DFT results

crystal; symmetry; case; functional; remark; result
gaseous Ga(MeCp)Me; -; name: methyl(methylcyclopentadienyl)gallium; binary-encounter-Bethe (BEB) theory on Hartree-Fock orbitals with an ωB97M-V threshold; not checked against measurements; "maximum total ionisation cross section by electron impact 19.9 Å²; electron ionization (EI) cross-section peak energy 72 eV"
SiH3 overlayer on the Si-terminated (011) face of PtSi (b < a < c axis setting); -; A = 1.58 nm²; rev-vdW-DF2; -; "WF at 7.6 per nm² 4.70 eV; average net Bader charge on each adsorbate at 7.6 nm^-2 0.19 e; WF at 8.9 per nm² 4.74 eV; average net Bader charge on each adsorbate at 8.9 nm^-2 0.21 e; WF at 10.1 per nm² 4.56 eV; average net Bader charge on each adsorbate at 10.1 nm^-2 0.20 e"
Si2ON2; Cmc21; interstitial Ag; hybrid DFT (HSE06); -; "nearest-neighbor Ag-O distance (charge state +1) 2.33 Å; nearest-neighbor Ag-O distance (charge state -1) 2.26 Å"
PhEt adsorbed on Mo(321); -; PhEt: ethylbenzene; optB88-vdW//rev-vdW-DF2; the same calculation in rev-vdW-DF2 missed its lab check on binding energies; "harmonic Gibbs free energy of adsorption at 10 Pa and 200 °C -1.09 eV; harmonic Gibbs free energy of adsorption at 10 Pa and 300 °C -0.80 eV; harmonic Gibbs free energy of adsorption at 10 Pa and 400 °C -0.51 eV"
a-SiOₓ (x = 1.75, Si40O70 model); -; reaction Si-O + HF → Si-F + H-O of one molecule with one Si-O bond, attack on Si bonded to 4 O, cleaving one 1.63 Å bond to O that bridges 2 Si at 139°, site chosen for low product energy; r2SCAN+rVV10; "not checked against measurements; the glass is a bond-switching model"; reactant complex energy with respect to the isolated molecule and the empty glass -0.47 eV
hydroxylated monoclinic ZrO2(-111), with 4.5 bridging OH per nm², carrying the product of O-H* + MoO2Cl2 → O-MoO2Cl* + HCl; -; reaction MoO2Cl* + H2 → MoHO2* + HCl, 1.33 nm² cell, gas at 10 Pa; transition-state theory on r2SCAN+rVV10; "not checked against measurements; the precursor's own reaction is doubtful"; "Arrhenius parameter Ea for the rate constant from the adsorbed state at 250 °C 1.68 eV; log10(A / s⁻¹) for the reaction from the adsorbed state at 250 °C 11.7; base-10 logarithm of the unimolecular rate constant from the adsorbed state in s⁻¹ at 250 °C -4.5; decadic logarithm of the reverse reaction rate constant, k in s⁻¹, at 250 °C 11.0; activation energy from the local Arrhenius slope for gaseous product desorption at 250 °C 0.18 eV; lg(A/s⁻¹), desorption of the gaseous product, T = 250 °C 14.7"
Cu5 cluster adsorbed on monolayer WS2; -; energetically best arrangement flat on the substrate; r2SCAN+rVV10; the flat form isn't level; "d_min(Cu-Cu) in the cluster 2.34 Å; nearest-neighbour distance to surface S 2.21 Å; Bader net charge on the supported cluster (positive = electron-deficient) 0.56 e; Hirshfeld net spin population N↑ − N↓ of the cluster 0.6 Bohr magnetons; cluster adhesion energy referenced to the unrelaxed gas-phase cluster in its supported shape (positive means bound) 3.01 eV"
amorphous SiO2 with 4.1×10¹⁴ OH/cm²; -; "reaction O-[C6H12BO2]* + MoO2Cl2 → O-MoOCl2(O[C6H12BO2])* at a full inhibitor layer of pinacolborane (bound by HBpin + H* → BC6H12O2* + H2; 2.8 per nm²), in-plane cell area 1.45 nm², pressure of the gas 10 Pa"; transition-state theory on ωB97M-V//r2SCAN+rVV10; "not checked against measurements; an unconfirmed saddle; one patch of a glass that a learned potential made; the product can fall back, so it assumes a further step that takes 1 s; the reference layer relaxed to a lower form; the slab has a lower form; with estimated vibrations"; "log10 of the net turnover frequency in s⁻¹ at 250 °C, neglecting competing reactions -13.2; log10 of the net turnover frequency in s⁻¹ at 400 °C, neglecting competing reactions -13.3; log10 of the net turnover frequency in s⁻¹ at 550 °C, neglecting competing reactions -13.3"
In-Ga-Zn oxide (amorphous, 1:1:2 metal atomic ratio); -; "Zn atom (bonded to 4 O; 2.10 Å from the defect) at an O vacancy (charge +2; the missing O was bonded to 1 Ga and 2 Zn; nearest metals Zn at 1.9 Å, Zn at 2.1 Å, Ga at 2.6 Å, Ga at 3.1 Å and Zn at 3.2 Å)"; DFT (r2SCAN); "not checked against measurements; a learned potential made the glass; without the cell's charged background, about 0.2 eV higher per unit of positive charge; with the core hole its sign may differ"; "initial-state Zn 1s core-level shift (CLS) from the mean Zn binding energy in the defect-free film 0.41 eV; Zn 1s binding energy shift without final-state effects, relative to the same atom in the absence of the defect 0.63 eV"
columbium; Im-3m; Ru_i migration; RPBE on r2SCAN geometries; "not checked against measurements; activation energies built on it missed their lab check"; Em (3D) 0.10 eV
amorphous InGaZnO4 of low density (4.75 g/cm³); -; "Ga atom (bonded to 4 O; 3.94 Å from the defect) at an O vacancy holding one H (charge +1; as H on metal; the missing O was bonded to 1 Ga and 2 Zn; nearest metals Ga at 1.8 Å, Zn at 2.1 Å, Zn at 2.8 Å, In at 3.1 Å and Ga at 3.7 Å)"; DFT (r2SCAN); "such values missed their lab check; a learned potential made the glass; the sign means little, as η is near 1"; "⁷¹Ga quadrupole coupling C_Q (eQV_zz/h) 10.6 MHz; asymmetry ηQ of the quadrupole coupling tensor 0.92"
two-atom system of uncharged Rb and Te in free space; -; lowest-lying state found, central collision (b = 0), energy in the centre-of-mass frame; scalar-relativistic r2SCAN; not checked against measurements; "minimum approach distance at an energy of 1000 eV 0.695 Å; minimum approach distance at an energy of 3000 eV 0.4874 Å"
Si(100)-(2×1), with one F on each dimer atom; -; intact adsorbed MoO2Cl2, coverage 0.85 per nm²; r2SCAN on r2SCAN+rVV10 geometries; a bond of the surface opens; change in vacuum level on adsorption (after minus before) -0.19 eV
4H-carborundum; -; N–H defect pair (N_C–H_i), 4H polytype, charge +1, spin 1/2, on the quasi-cubic site of C, about Cs symmetry, nucleus: Si with 4 C at 1.88 to 1.91 Å and 1 H at 2.00 Å, 2.0 Å from the atom with the most spin; hybrid DFT (HSE06); this charge is never the stable one; "integrated spin magnetization in the atom's Voronoi volume 0.012 electrons; Ns↑ − Ns↓ in the atom's PAW sphere 0.005 electrons; l = 1 component of the spin population in the atom's PAW sphere -0.004 electrons; atomic d spin population ρd (PAW sphere) 0.010 electrons"
gaseous Et2S2; -; name: diethyl disulfide; B2GP-PLYP-D3(BJ)//ωB97X-D3(BJ); not checked against measurements; vertical detachment energy of the anion 1.81 eV
gas-phase reaction Ru(allyl)2(CO)2 + NH3 → Ru(allyl)(NH2)(CO)2 + propene; -; -; r2SCAN-D4//PBE0-D3(BJ); not checked against measurements; ΔrH(298 K) 73.2 kJ mol⁻¹
PtCd; P4/mmm; -; r2SCAN + Boltzmann transport with electron-phonon scattering; "this method missed its lab check on Hall coefficients for a constant mean free path; the functionals disagree on the Hall coefficient's sign"; "ordinary low-field Hall coefficient RH for B ∥ a at 295 K (negative for electrons) -0.684 ×10⁻¹⁰ m³/C; ordinary Hall resistivity per unit field ρH/B at 295 K for weak B along c (negative for electron-like conduction) 1.55 ×10⁻¹⁰ m³/C; orientationally averaged weak-field ordinary Hall coefficient at 295 K 0.061 ×10⁻¹⁰ m³/C"
rutile-type TiO2 with 1 substitutional Gd on the Ti sublattice and 1 interstitial H per 8-formula-unit cell; -; lowest-energy arrangement identified, zero stress, space group P1, ideal rutile cell setting with a ≤ b; DFT (PBEsol); "not checked against measurements; undoped rutile TiO2 comes out much too soft; includes local shifts around the defects"; "average Ti polar off-centering along a 0.088 Å; average polar displacement of Ti along b 0.062 Å; polar displacement parallel to c averaged over titanium sites 0.013 Å"
gas-phase reaction Te(iPr)2 + NH3 → Te(iPr)(NH2) + C3H8; -; -; CCSD(T)//PBE0-D3(BJ); not checked against measurements; ΔrH(298 K) 26.5 kJ mol⁻¹
dissociation of adsorbed RuOF into adsorbed RuO and F on Ru(0001); -; -; optB88-vdW//rev-vdW-DF2; the same calculation in rev-vdW-DF2 missed its lab check; activation energy (Ea) relative to the adsorbed reactant state 0.82 eV
In2O3 in the amorphous state; -; "O atom (bonded to 4 In; 3.93 Å from the defect) at an O vacancy holding two H (charge +2; as one H on metal and a hydroxyl; the missing O was bonded to 4 In; nearest metals In at 2.1 Å, In at 2.5 Å, In at 2.8 Å, In at 2.9 Å and In at 3.5 Å)"; HSE06 on r2SCAN geometries; "such values missed their lab check; a learned potential made the glass"; ¹⁷O quadrupole coupling constant (C_Q) -2.80 MHz
rearranged form of bare C54-TiSi2(001), after adsorbing 0.6 Cl per nm²; -; cell area 1.57 nm²; r2SCAN+rVV10; a rebuilt layer, which a real surface needn't reach; "Bader charge state (average net charge) of newly added Cl attached to 2 Ti -0.72 e; mean Cl-Ti bond length for added Cl bonded to 2 Ti 2.447 Å"
graphite(0001); -; one impact of a neutral 14 eV Ar atom, incident at 45° from the normal, on a line that passes 1.90 Å from C at the top and 0.92 Å from C at the top, slab at 0 K, depths below the host's highest atom, negative above it; r2SCAN molecular dynamics; one trajectory, not a mean; "E_kin of the slab at 1.3 fs 0.00 eV; E_kin of the slab at 9.2 fs 0.00 eV; E_kin of the slab at 17.2 fs 0.03 eV; E_kin of the slab at 25.5 fs 0.29 eV; E_kin of the slab at 35 fs 1.74 eV; E_kin of the slab at 46.4 fs 3.26 eV"
gas-phase reaction TaFCl4 → TaCl4 + F; -; -; a collision-limit estimate on ωB97M(2)//PBE0-D3(BJ); not checked against measurements; "log10(k∞,max/s⁻¹) at 200 °C -39.4; log10(k∞,max/s⁻¹) at 300 °C -29.5; log10(k∞,max/s⁻¹) at 400 °C -22.6"
β-Si3N4; P63/m; N on Si's site, charge -3, atom: N with 2 N at 1.48 to 1.62 Å and 1 Si at 1.89 Å, part of the defect; HSE06 ΔSCF on r2SCAN geometries; such values missed their lab check; ΔEB(N 1s) relative to the perfect-crystal N site average -0.67 eV
O interstitial in amorphous In-Zn-O (In:Zn = 1:5); -; at a site where it rests at charge 0 as a peroxide ion, with O bonded to In at 2.16 Å, In at 2.21 Å, and O bonded to Zn at 1.97 Å, Zn at 2.00 Å; DFT (r2SCAN); "a learned potential made the glass; not checked against measurements, and a related check on crystals missed; one site in one model"; (0/-2) level relative to the valence band maximum 0.25 eV
wurtzite-type AlN(0001) capacitor with Ni-terminated NiSi2(001) electrodes at zero bias; -; 8 cation monolayers, fluorite-structured NiSi2 epitaxially strained to the film, atomically sharp interfaces, single domain; r2SCAN+rVV10; not checked against measurements; average out-of-plane polar displacement of cations relative to anions in the bulk 0.59 Å
dissociative electron attachment to gas-phase AlHBr yielding H⁻ and AlBr; -; -; B2GP-PLYP-D3(BJ)//ωB97X-D3(BJ); not checked against measurements; 0 K thermochemical threshold energy 0.97 eV
gas-phase dissociative ionization e⁻ + Mg(iPr-amd) → Mg + iPr-amd⁺ (rearranged) + 2 e⁻; -; iPr-amd: N,N'-diisopropylacetamidinato; ωB97M-V//ωB97X-D3(BJ); not checked against measurements; 0 K thermochemical threshold energy 7.79 eV
cyclic adsorbate cyclo[CH(O)CHCH2CH2CHCH] on a Rh(211) slab; -; -; rev-vdW-DF2; this method missed its lab check; reaction energy to form it from the gases H2O, CH4 and H2 5.10 eV
Y vacancy on Al-terminated D019 Al3Y(10-11); -; unreconstructed, termination with the lowest surface energy; DFT (r2SCAN); "not checked against measurements; its lowest form is Al vacancy plus Al on Y's site; a lower path may exist; may not be converged with the cell's size; this ideal face wouldn't be stable in equilibrium"; absolute value of the imaginary vibrational frequency at the transition state, along [010] 1.1 THz
gaseous BMe2(PH3); -; name: dimethyl(phosphine)boron; ωB97X-D3(BJ); -; "net Hirshfeld charge on the B atom -0.01 e; sum of Hirshfeld atomic charges within each CH3 ligand -0.11 e; Hirshfeld (stockholder) charge on the phosphane ligand 0.22 e; net Hirshfeld spin population at the B site 0.42; Hirshfeld spin population on each methyl ligand 0.08; PH3 ligand spin population (Hirshfeld) 0.42"